DFT results

compound & space group & case & functional & remark & result \\
\hline
3R-MoSSe & - & two-dimensional structure, 1 layer & PBE+D3(BJ) & doubtful & E$_{vac}$ − E$_{CBM}$ 3.56 eV \\
AgInI4 & P2/m & - & DFT (r2SCAN) & - & conduction-band effective mass 0.74 m_0 \\
Bi$_{2}$Sb$_{2}$Se$_{3}$Te$_{3}$ & #6 & - & r2SCAN+D4 & - & computed direct gap E$_{g}$,dir 0.486 eV \\
Ba2LaTaO6 & R-3 & N substituting for O, 8.33% N & DFT (PBE) & - & cell length a 6.202 Å; c-axis length 14.99 Å; average nearest-neighbor distance at the doped site 2.076 Å; change in average atomic volume 0.902 % \\